Calculated properties

[r²SCAN] C1 Cd1 Hf1 Zr1 (space group Amm2), 1 + 1 superlattice: crystallographic density Dx = 9.406 g/cc, average nearest-neighbour interatomic distance = 2.396 angstrom, a-axis length = 4.640 angstrom, cell length b = 3.292 angstrom, lattice constant c = 18.22 angstrom, mean Zr–neighbor distance (2 nearest neighbors) = 2.274 angstrom